Simulation summary

- BiCa$_{2}$NbO$_{6}$ in P2$_{1}$/c: r2SCAN meta-GGA G 64 GPa, E 168 GPa